Computed values

Compound  Case  Functional  Remark  Result
Ni substituted for Al at the (211) twin boundary of the θ phase CuAl$_2$  areal solute density 2.71 atoms/nm²  DFT (r2SCAN)  may include another fault beside the boundary  shortest Ni-Al distance 2.47 Å; shortest Ni-Cu distance 2.50 Å; expansion normal to the boundary, relative to the clean one -0.11 Å
rutile TiO$_2$  Cu incorporated on the Ti sublattice, net charge -3 e  DFT (r2SCAN)  such values missed their lab check, which had only other elements  initial-state Ti 2p binding-energy shift from the perfect crystal (mean over 2 atoms 2.9 Å from the defect's centre) -0.33 eV; initial-state Ti 2p binding-energy shift from the perfect crystal (mean over 6 atoms 3.5 Å from the defect's centre) -0.33 eV